Computed values

hybrid DFT (HSE06) predicts that CaNbO4 (110) (space group P-1) (terminated by O over O and CaNb, from the bulk band edges) has an ionisation energy of 7.22 eV. DFT (r2SCAN) gives MgNH (10-10) (space group P6/m) (terminated by H over MgN, from the bulk band edges) an E_vac − E_CBM of 1.85 eV. r²SCAN with HSE06 band edges gives the Hg_i defect in ordered Hg0.5Zn0.5S (space group Cm) (at the chemical potential limit most favorable to the defect) (remark: further charges may be stable) a ΔEf(q = +2) with the Fermi energy at the VBM of -0.46 eV, a ΔEf(q = +1) with the Fermi energy at the VBM of 1.02 eV and a ΔEf(q = 0) with the Fermi energy at the VBM of 2.54 eV. r²SCAN with HSE06 band edges gives the V_Ho defect in half-Heusler HoPdBi (at the chemical potential limit most favorable to the defect) a ΔEf(q = 0) with the Fermi energy at the VBM of 0.96 eV, a ΔEf(q = -1) with the Fermi energy at the VBM of 0.97 eV, a ΔEf(q = -2) with the Fermi energy at the VBM of 1.00 eV and a ΔEf(q = -3) with the Fermi energy at the VBM of 1.07 eV. DFT (r2SCAN) gives the Mg_In–Zn_In pair in ZB InP an Eb for Mg_In (q = -1) + Zn_In (q = -1) → (Mg_In–Zn_In) (q = -2) (positive means attraction) of -0.30 eV. DFT (r2SCAN) gives Ca10Al6Ge9 (01-12) (space group R-3m) (terminated by Al over Ge) a directionally averaged tensile surface stress of 0.4 N/m. DFT (r2SCAN) gives the (001) surface of Sr5W3O14 (space group Cc) (ending in Sr over Sr and O) an E_surf of 1.24 J m-2. r²SCAN+rVV10 with HSE06 band edges predicts that interstitial As in In2AsP (space group P-4m2) (in the growth that favours it most) has a formation energy with the Fermi level at midgap of 2.59 eV. hybrid DFT (HSE06) gives Na2MnP2O7 (100) (space group P-1) (terminated by O over MnO, from the bulk band edges) an ionisation energy of 5.59 eV. DFT (r2SCAN) predicts that the V_O (q = 0) defect in BaSb2B4O12 (space group C2/c) (at (0.19, 0.18, 0.15), Wyckoff 8f, μ_O at the O-rich limit) has an E_f of 3.63 eV. DFT (r2SCAN) gives Mg(NO3)2 (110) (space group Pa-3) (terminated by half a layer of O over half a layer of O and NO) an occupied surface-state level above the bulk VBM of 1.01 eV, an energy separation of unfilled surface states below the conduction-band bottom of 0.33 eV and a directionally averaged tensile surface stress of 0.5 N/m. DFT (r2SCAN) predicts that EuAl2Ge (001) (space group Pnma) (terminated by Al over EuGe) has an E_surf of 1.01 J m-2.